First-principles data

AM05 gives HfWO5 (I4mm) a formation energy of -2.64 eV per atom.
DFT-PBEsol predicts that Zr3Ti4N7 (C2/m) has a formation energy of -1.87 eV per atom.
DFT (LDA) gives Ti2WNbO8 (Pm) a formation energy of -2.97 eV per atom.
DFT-PBEsol predicts that VTaK2O6 (P4/mmm) has a formation energy of -2.46 eV per atom.
DFT-PBEsol gives NiPdSi2 (Pmn2_1) a formation energy of -0.56 eV per atom.
WC predicts that CrHfN2 (P-6m2) (remark: doubtful: it includes the strain energy of another functional's geometry) has a formation energy of -1.19 eV per atom.
RPBE gives SnPd2Ag (F-43m) a formation energy of -0.24 eV per atom.
DFT-PBE predicts that CoRuSi2 (P4/mmm) has a formation energy of -0.48 eV per atom.
DFT-PBEsol predicts that Ga6SbAs5 (P3m1) has a formation energy of -0.25 eV per atom.
PET-OMAD-S (machine-learned potential) gives Ga3PAs2 (P3m1) (33% unlike-species pairs, P3m1 ordering) a formation energy of -0.33 eV per atom.
SCAN predicts that PbAl2TiO6 (P4/mmm) has a formation energy of -2.52 eV per atom.
MACE-MPA-0 (machine-learned potential) predicts that ordered W0.5Mo0.5SeTe (P3m1) (remark: doubtful: it includes the strain energy of another functional's geometry) has a formation energy of -0.36 eV per atom.
DFT-PBE gives NaBiZr2O6 (P4mm) a formation energy of -2.57 eV per atom.
AM05 gives Ag3PSe3 (R3c) (remark: doubtful: it includes the strain energy of another functional's geometry) a formation energy of -0.01 eV per atom.
DFT-PBEsol gives A15 AuZr3 (Pm-3n) a formation energy of -0.40 eV per atom.
SCAN predicts that Mo4AlSe8 (R3m) (remark: doubtful: it includes the strain energy of another functional's geometry) has a formation energy of -0.69 eV per atom.